PbSn4Te5 (space group I4/mmm)
functional: HSE06
calculated band gap Eg: 0.4 eV

2H-SnS₂, under biaxial strain of -1.6% in the (0001) plane
functional: PBE+D3(BJ)
V/N: 22 Å^3/atom

Pb₂FeTaO₆ (space group P4/mmm), under biaxial strain of +2% in the (100) plane
functional: PBE
cell length c: 8.412 Å
ρ: 9.204 g/cm3
avg. NN distance rNN: 2.135 Å
shortest O–neighbor distance in the first coordination shell: 1.970 Å
maximum first-shell bond length around oxygen: 2.191 Å
lattice strain perpendicular to the (100) planes: -1.187 %

Ag₂TaNbO₆ (space group R3), under biaxial strain of +3.6% in the (0001) plane
functional: PBEsol
lattice strain perpendicular to the (0001) planes: -3.761 %

TiSi2O6 (space group C222), +3% biaxial strain in the (001) plane
functional: LDA
V/N: 16 Å^3/atom

TlInClBr (space group P4mm)
functional: PBE
hole effective mass (harmonic mean over directions): 0.442 m₀

Ge2N2O (space group Cmc21), +1.6% biaxial strain in the (001) plane, other dimensions held
functional: PET-OMat-S (machine-learned potential)
strain energy Es: 5.960 meV/atom
mean in-plane normal stress in the tension-positive convention: 4.051 GPa

HfZrSnS₆ (space group P3m1), under biaxial strain of +2% in the (0001) plane
functional: PBE+D3(BJ)
lattice strain perpendicular to the (0001) planes: -1.067 %

Ni4HfZrSi4 (space group Cmmm), +0.5% uniaxial strain along [010]
functional: PBEsol
average DOS within approximately ±0.2 eV of the Fermi level: 0.545 states/eV per atom
strain energy Es: 0.191 meV/atom
uniaxial tensile stress (negative in compression): 0.901 GPa

NbW (space group Cmmm)
functional: BLYP
average DOS within approximately ±0.2 eV of the Fermi level: 0.651 states/eV per atom
mean Fermi speed: 7.337 10⁵ m/s

SnSi4Ge5 (space group Cm)
functional: PBE
me*: 0.24 m₀

ScGe2SbTe5 (space group P3m1)
functional: LDA
V/N: 28 Å^3/atom

Mg₂CdZn₂Te₅ (space group Imm2)
functional: HSEsol
calculated Eg^dir: 2.198 eV

Rb₄PtPdF₁₂ (space group R3̄m), under biaxial strain of -1.6% in the (0001) plane
functional: PBE
lattice strain perpendicular to the (0001) planes: 1.429 %

tetragonal perovskite BaTiO₃
functional: HSE06
calculated Eg^dir: 3.665 eV
expt.: smallest direct gap 3.13 eV (tetragonal, single crystal, 298 K, from k^2 extrapolation, optical absorption edge)

MnZnO₂ (space group P3m1), uniaxially strained by +0.8% along [11̄00]
functional: PBEsol
remark: not the ground state
⟨ε⊥⟩: -0.317 %

LiNb₂O₅ (space group Cmmm), uniaxially strained by +2.25% along [010]
functional: PBEsol
average DOS within approximately ±0.2 eV of the Fermi level: 0.221 states/eV per atom
strain energy Es: 4.891 meV/atom
uniaxial tensile stress (negative in compression): 5.584 GPa

LiAuF6 (space group R-3), -1.6% biaxial strain in the (0001) plane
functional: HSE06@PBE
calculated band gap Eg: 4.4 eV

Ca3Ru2MnO9 (space group P1)
functional: PBE+U
lattice parameter a: 5.423 Å
lattice parameter b: 5.449 Å
cell length c: 6.900 Å

VSnS2Se2 (space group P3m1)
functional: PBE+D3(BJ)
highest spin magnetic moment among all atomic sites: 1.136 Bohr magnetons

Ga2PSb (space group F-43m)
functional: HSEsol
calculated band gap Eg: 0.0 eV

In₄GaAs₂P₃ (space group I4̄m2)
functional: HSE06
calculated Eg^dir: 0.822 eV

TiCo₆Al₆ (space group P6/mmm)
functional: PBEsol
net magnetic moment μ: 0.2 μB/atom

HfSiO₄ (space group I4₁md)
functional: PBEsol
remark: doubtful: the result may have an error that comes from the set-up or the analysis
me*: 0.69 m₀

Co2Ni2SiGe (space group P3m1), at 2.5 GPa
functional: PBE
remark: doubtful
net magnetic moment μ: 0.0 μB/atom

HfZrMo₂N₄ (space group Pmm2), Pmm2 ordering, 62% unlike pairs
functional: PBEsol
V/N: 11 Å^3/atom

TaNb₂AsO₁₀ (space group Pm)
functional: MS2
remark: doubtful
hole effective mass (harmonic mean over directions): 8.427 m₀

Ba₂ZrTiO₆ (space group P4mm), under biaxial strain of -1.2% in the (001) plane
functional: PBE
lattice strain perpendicular to the (001) planes: 1.713 %

Sn₃SeTe₂ (space group P3̄m1)
functional: PBEsol
lowest Γ-point phonon frequency excluding acoustic modes (imaginary reported as negative): 30.38 cm⁻¹

Al₂TeSe (space group P6₃mc)
functional: r2SCAN+D3(BJ)
elastic stiffness coefficient c13: 8.28 GPa
elastic stiffness coefficient c33: 30.86 GPa
elastic stiffness coefficient c44: 7.42 GPa
polycrystalline Poisson's ratio ν (Hill average): 0.248

Hf₃ZrN₄ (space group Cmmm), under biaxial strain of -1.5% in the (001) plane
functional: PBEsol
calculated band gap Eg: 0.0 eV

Sc₂Ge₂O₅ (space group P3̄m1)
functional: HSE06
calculated band gap Eg: 1.7 eV